compound  case  method  remark  result
SiH3 adsorbed on Si-terminated Mo3Si(110) precovered with 3.7 N(CH3)2 per nm²  1.35 nm² cell  rev-vdW-DF2  the layer rearranges into a higher form than its reference, and a lower one may exist; the search may have missed a lower arrangement of the layer  shortest Si-Mo distance (adsorbate Si, surface Mo) 2.55 Å; shortest adsorbate-surface Si-Si bond length 2.74 Å; shortest H-Mo distance (adsorbate H, surface Mo) 1.85 Å; longest silicon-hydrogen bond length in the adsorbate 1.67 Å
SiHI2 on Si-terminated Mo5Si3(110)  -  rev-vdW-DF2  -  shortest Si-Mo distance (adsorbate Si, surface Mo) 2.44 Å; shortest H-Mo distance (adsorbate H, surface Mo) 1.83 Å; I–Si bond length in the adsorbate 2.50 Å; Si–H bond length in the adsorbate 1.64 Å